Simulation summary

orthorhombic As1 Na1 O9 W2 (#19) by r2SCAN meta-GGA => quadrupole coupling size (As) 40.8 MHz, highest NQR line (As) 22.3 MHz
ZrZn2Ga3 (Cmmm) by r2SCAN meta-GGA => quadrupole coupling size (Zn) 3.89 MHz, highest NQR line (Zn) 1.06 MHz
orthorhombic Au1 La1 S1 Se2 Sr1 (#63) by r2SCAN+rVV10 => quadrupole coupling size (La) 11.6 MHz, highest NQR line (La) 2.26 MHz, field gradient Vzz (Se) 20.7 ×10²¹ V/m², field gradient's asymmetry (Se) 0.06, field gradient Vzz (S) -7.64 ×10²¹ V/m², field gradient's asymmetry (S) 0.95
triclinic potassium mercury zinc hydride K$_{2}$HgZn$_{2}$H$_{6}$ (#2) by r2SCAN meta-GGA => quadrupole coupling size (Zn) 33.8 MHz, highest NQR line (Zn) 9.27 MHz
rhombohedral B1 Cl2 Hf2 (#166) by r2SCAN+rVV10 => quadrupole coupling size (B) 0.077 MHz, highest NQR line (B) 0.038 MHz, field gradient Vzz (Cl) 0.81 ×10²¹ V/m², field gradient's asymmetry (Cl) 0.00, quadrupole coupling size (Cl) 1.60 MHz, highest NQR line (Cl) 0.798 MHz
monoclinic Am1 Cl1 O3 Ti1 (#12) by r2SCAN meta-GGA => quadrupole coupling size (Cl) 5.37 MHz, highest NQR line (Cl) 2.78 MHz
orthorhombic SmNiGa intermetallic (#62) by r2SCAN meta-GGA => quadrupole coupling size (Ga) 15.4 MHz, highest NQR line (Ga) 7.70 MHz
monoclinic rhodium tin arsenide RhSnAs (#14) by r2SCAN meta-GGA => quadrupole coupling size (As) 66.0 MHz, highest NQR line (As) 34.5 MHz
tetragonal Co1 Ga1 O6 Te1 (#102) by r2SCAN+U => quadrupole coupling size (Ga) 9.13 MHz, highest NQR line (Ga) 4.75 MHz, field gradient Vzz (Te) -3.86 ×10²¹ V/m², field gradient's asymmetry (Te) 0.44
BaSrPd (Imma) by r2SCAN meta-GGA => quadrupole coupling size (Sr) 43.0 MHz, highest NQR line (Sr) 6.75 MHz, field gradient Vzz (Pd) -1.87 ×10²¹ V/m², field gradient's asymmetry (Pd) 0.67, quadrupole coupling size (Pd) 29.9 MHz, highest NQR line (Pd) 8.35 MHz
orthorhombic CaAu$_{5}$In$_{2}$ intermetallic (#71) by r2SCAN meta-GGA => quadrupole coupling size (In) 211 MHz, highest NQR line (In) 32.2 MHz
LaPd2In5 (Immm) by r2SCAN meta-GGA => quadrupole coupling size (Pd) 15.3 MHz, highest NQR line (Pd) 4.54 MHz